At the one-shot HSE06 on r²SCAN+rVV10 orbitals and geometries level, a slab model of the orthorhombic Pca21 Hf0.5Zr0.5O2 (011) surface (free-standing, 8 cation layers) (polarized along c, alternating planes of hafnium and zirconium, 3 oxygen per 37 Å² of each face exchanged for 2 fluorine apiece) (remark: not checked against measurements; the bare film is only metastable) shows a change in ionisation energy from the bare film (from the bulk band edge, mean of both faces) of 3.00 eV.